{"formula": "clean (110) surface of tungsten", "case": "reaction HfCp(NMe2)3 → Hf(C5H5)(NMe2)2* + NMe2* (HfCp(NMe2)3 = (cyclopentadienyl)tris(dimethylamido)hafnium) at a full inhibitor layer of 2,2,6,6-tetramethyl-3,5-heptanedione (enol) (bound by Hthd → C11H19O2* + ½ H2; 1.3 per nm²), 1.48 nm² cell, gas at 10 Pa", "xc": "transition-state theory on rev-vdW-DF2//r2SCAN+rVV10", "remark": "not checked against measurements; from a constrained structure, not a true saddle; the inhibitors move aside, over an unknown barrier; with estimated vibrations", "log10 of the rate constant from the adsorbed state in s⁻¹ at 250 °C": -23.2}
{"formula": "a-SiO₂ with a surface OH coverage of 4.1 per nm²", "case": "reaction benzaldehyde → C7H6O* (in which the surface's O-Si bond parts), 1.45 nm² cell", "xc": "r2SCAN+rVV10", "remark": "one patch of a glass that a learned potential made; the slab has a lower form", "d_C-O (new bond, product state) [Å]": 1.40, "d_O-Si (new bond, product state) [Å]": 1.64}
{"formula": "reaction RhF6(g) + 2 (CH3)2NNH2(g) → Rh(s) + 2 CH3NCH2(g) + N2(g) + 6 HF(g)", "xc": "RPBE//rev-vdW-DF2", "remark": "this method missed its lab check, putting depositions too far uphill", "reaction energy without zero-point or thermal corrections [eV]": -6.93, "Gibbs free energy change at 200 °C for gaseous reactants and products each at 1 bar [eV]": -11.60, "Gibbs free energy change at 300 °C for gaseous reactants and products each at 1 bar [eV]": -12.48, "Gibbs free energy change at 400 °C for gaseous reactants and products each at 1 bar [eV]": -13.37}
{"formula": "one Mo atom coadsorbed with 0.25 monolayer of Cl on Cu(100)", "xc": "PBEsol", "remark": "the same calculation in r2SCAN+rVV10 missed its lab check on metal adatoms; the added element's arrangement is assumed", "adatom binding energy relative to the free atom (negative = bound) [eV]": -4.544}